crystal  space group  system  functional  remark  result
gas-phase dissociative ionization e⁻ + YCl2(NHMe) → YCl(NHMe) + Cl⁺ + 2 e⁻  -  -  PBE0-D3(BJ)//ωB97X-D3(BJ)  not checked against measurements  thermochemical threshold energy at 0 K 18.29 eV
isolated Si⁰–V⁰ atom pair  -  lowest-energy state found, zero impact parameter, as a function of c.m. collision energy  scalar-relativistic PBE0  not checked against measurements  distance of closest approach (at 1 eV) 1.697 Å; distance of closest approach (at 3 eV) 1.592 Å; distance of closest approach (at 10 eV) 1.395 Å; distance of closest approach (at 30 eV) 1.164 Å; distance of closest approach (at 100 eV) 0.915 Å; distance of closest approach (at 300 eV) 0.672 Å
wurtzite Ga0.75Sc0.25N with O on 12.5% of the anion sites and compensating vacancies on 4.17% of the cation sites  -  stress-free, one quasi-random Ga34Sc12N42O6 cell, uniform polarization reversal through the layered hexagonal structure  r²SCAN+rVV10  -  spontaneous polarization (half the charge switched along c) 109.6 μC/cm²; mean travel of the anions relative to the cations 1.147 Å; effective charge of an anion over its travel -2.87 e
antipolar orthorhombic (Pbca) Hf0.5Zr0.5O2 with N on 3.12% of the anion sites and compensating vacancies on 1.56% of the O sites  -  stress-free, one quasi-random Hf16Zr16O61N2 cell  DFT-LDA  not checked against measurements  computed band gap (counting any defect levels) 3.23 eV
clean ruthenium (0001) surface  -  tricarbonyl(trimethylenemethane)ruthenium adsorbed on a full inhibitor layer of HCOOH (bound by HCOOH → CHO2* + ½ H2; 7.6 per nm²), less one molecule per cell,, 1.57 nm² supercell  transition-state theory on optB88-vdW//r²SCAN+rVV10  not checked against measurements; the inhibitors move aside, over an unknown barrier; with estimated vibrations  Arrhenius activation energy of molecular desorption (250 °C) 0.80 eV; log10 of the rate constant of molecular desorption in s⁻¹ (150 °C) 8.6; log10 of the rate constant of molecular desorption in s⁻¹ (250 °C) 10.5; log10 of the rate constant of molecular desorption in s⁻¹ (350 °C) 11.7
Si(100)-(2×1) with H-Si-Si-H surface dimers (one H per dimer atom)  -  reaction Mo(C6H6)2 → Mo(C6H6)* + C6H6, 1.18 nm² supercell  HSE06-D3(BJ)//r²SCAN+rVV10  r2SCAN+rVV10 missed its lab check on barriers; a lower path may exist; a structure isn't fully relaxed; other bonds change too; the saddle covers only part of the step  transition-state energy (relative to the separated reactants) 1.12 eV
cation-codoped polar orthorhombic HfO2 containing Gd (6.25% of cation sites) and Ta (6.25% of cation sites)  -  fully relaxed, one Hf28Gd2Ta2O64 SQS, lowest unconstrained polarization switching pathway found for 32 f.u.  GGA-PBEsol  not checked against measurements  switching barrier 55.1 meV per formula unit
TiSi2 (titanium disilicide)  Fddd, orthorhombic  Ti vacancy (V(Ti)), a < b < c  RPBE + dilute-defect thermodynamics  the same calculation in r2SCAN missed its lab check on diffusion in compounds  effective (Arrhenius) formation energy at 300 °C (stoichiometric crystal) 2.31 eV; effective (Arrhenius) formation energy at 300 °C (0.2 at.% excess Si) 0.44 eV; effective (Arrhenius) formation energy at 300 °C (0.2 at.% excess Ti) 3.85 eV
bare Co(0001)  -  ordered monolayer of the thiol C12H23F3S (R-SH → RS* + ½ H2, R = 12,12,12-trifluorododecyl), 4.76 molecules per nm², 1 per cell  rev-vdW-DF2  not checked against measurements; uncertain by about 0.2 μB  change in the ferromagnetic slab's spin moment on coating -0.7 μB per molecule
gaseous HfHF2  -  name: difluorohydridohafnium  ωB97M-V//ωB97X-D3(BJ)  -  change in the cation's energy on relaxing from the neutral's geometry -0.47 eV; change in the anion's energy on relaxing from the neutral's geometry 0.00 eV
the gas-phase reaction TiF4(PH3) → TiF4 + PH3  -  -  CCSD(T)//PBE0-D3(BJ)  not checked against measurements  bond dissociation enthalpy at 298 K 20.9 kJ/mol
F-terminated amorphous Al2O3 (7.2 F nm⁻²)  -  F atom (bonded to Mo; F-Mo 1.82 Å; one of 4 alike) of intact adsorbed MoF6, areal coverage of 0.90 per square nanometer  HSE06 ΔSCF on r²SCAN+rVV10 geometries  its lab check passed, but had no case like this; one small patch, and a learned potential made the glass; the surface is metastable, as it has a lower form; at best metastable, as a reacted form is lower; less sure, as electrons probably drifted into a level that the hole pulls down  core-level F 1s binding energy (from the vacuum level of the adsorbate-free surface, calibrated to one measured line) 693.20 eV
5-layer stack of BN in Ab Bc Cb Bc Ca stacking  -  stacking notation starts at the bottom, capitals mark anions  rev-vdW-DF2 with spin-orbit coupling  not checked against measurements  conduction band minimum relative to the vacuum above (at M) -1.673 eV; share of the conduction band minimum on layer 1 from the bottom 6 %; share of the conduction band minimum on layer 2 from the bottom 24 %; share of the conduction band minimum on layer 3 from the bottom 41 %; share of the conduction band minimum on layer 4 from the bottom 23 %; share of the conduction band minimum on layer 5 from the bottom 6 %
W (tungsten)  Im-3m, cubic  Sc substitutional (Sc(W))  r²SCAN  the same calculation in PBEsol missed its lab check  relaxation volume 2.4 Å³; slope of the formation energy with tensile biaxial strain in the (110) plane -57 meV/%; slope of the formation energy with tensile strain under uniaxial stress along [100] -22 meV/%
a free-standing (111) film of 4 cation layers cut from monoclinic (P21/c) HfO2  -  bare  one-shot HSE06 on r²SCAN+rVV10 orbitals and geometries  this method missed its lab check; the k-mesh can miss a band edge  ionisation energy (from the bulk band edge, mean of both faces) 8.11 eV
system of two uncharged Hf atoms in free space  -  lowest-energy state found, zero impact parameter, as a function of c.m. collision energy  scalar-relativistic r²SCAN  not checked against measurements  distance of closest approach (at 300 eV) 0.968 Å; distance of closest approach (at 1000 eV) 0.747 Å; distance of closest approach (at 3000 eV) 0.570 Å
BH3 adsorbed on Rh(111)  -  -  optB88-vdW//rev-vdW-DF2  the same calculation in rev-vdW-DF2 missed its lab check on binding energies  harmonic free energy of adsorption at 10 Pa (200 °C) -1.30 eV; harmonic free energy of adsorption at 10 Pa (300 °C) -1.05 eV; harmonic free energy of adsorption at 10 Pa (400 °C) -0.80 eV
α-quartz silica  -  complex of As replacing Si and S replacing O (As(Si)–S(O)), q = -1  r²SCAN  -  Bader charge of O (one atom 4.5 Å from the defect's centre) -1.62 e
YMg4Cu  Cmmm  r2SCAN structure, axes c < a < b  r²SCAN  -  ballistic conductance per area (across the (111) plane) 0.466 ×10¹⁵ S/m²
the aqueous equilibrium [Sn(H2O)5]²⁺ + NH2OH ⇌ [Sn(NH2OH)(H2O)5]²⁺  -  ligand, in any protonation state: hydroxylamine  r²SCAN-D4/SMD//B3LYP-D4 with no outer waters  the same calculation in ωB97M-V/SMD missed its lab check; the method's mean absolute error on like measurements is 8.8 log units  log10 of the binding constant at 25 °C 4.5
InGaZnO4 (IGZO)  P2/m, monoclinic  S replacing O (S(O)), Ga and Zn ordered in rows, charge +1, spin 1/2, on the O site with 2 Ga and 2 Zn at a mean 2.03 Å, about Cs symmetry, nucleus: O with 1 Ga at 1.87 Å and 2 Zn at 1.99 to 2.00 Å, 2.78 Å from the atom with the most spin, mean of 2 alike  HSE  this charge is never the stable one  net p spin on the atom (in its PAW sphere) 0.082 electrons
oxygen vacancy with incorporated hydrogen near the interface between amorphous SiO2 and the amorphous InGaZnO4 beneath it  -  within non-crystalline SiO2, 1.6 Å from interface no. 1  r²SCAN  one site in one model; shallow levels aren't counted; the passivant doesn't stay bonded at the defect  stable charge across the gap of amorphous InGaZnO4 3 e
bare TiN(100)  -  Cl atom (bonded to Si, and to Ti of the surface; Cl-Si 2.39 Å, Cl-surface Ti 2.50 Å; one of 2 alike) of intact adsorbed Si(nPr)Cl3, coverage 0.86 per nm²  RPBE ΔSCF on r²SCAN+rVV10 geometries  not checked against measurements; at best metastable, as a reacted form is lower; a bond of the surface opens  core-level Cl 2p3/2 binding-energy shift (relative to Cl bonded to Si in gaseous Si(nPr)Cl3, after adding the adsorbate-free surface's work function) -4.06 eV
InGaZnO4 in the R3m structure with 11.1% Sn occupancy of the Zn positions (dopant density 1.4×10²¹ cm⁻³)  -  Ga and Zn ordered into separate layers, periodic impurities in the neutral charge state, lattice vectors from r2SCAN before doping, SOC off  TASK on r²SCAN geometries  not checked against measurements  shift of the valence band edge on doping (aligned at the host's cores) -0.137 eV; spectral weight kept by the valence band edge 89 %; share of the valence band edge on Sn 0.3 %